Calculated properties

Compound; Case; Theory; Remark; ¹⁷O quadrupolar coupling constant C_Q [MHz]
low-density non-crystalline InGaZnO4 (mass density 5.24 g/cm³); "O atom (bonded to 2 In and 1 Ga; 3.54 Å from the defect) at an O vacancy holding two H (charge +2; as one H on metal and a hydroxyl; the missing O was bonded to 2 Ga and 2 Zn; nearest metals Ga at 1.8 Å, Ga at 1.9 Å, Zn at 2.6 Å, Zn at 3.4 Å and Zn at 3.6 Å)"; HSE06 on r²SCAN geometries; "such values missed their lab check; a learned potential made the glass; includes a lasting rearrangement of the glass"; 5.93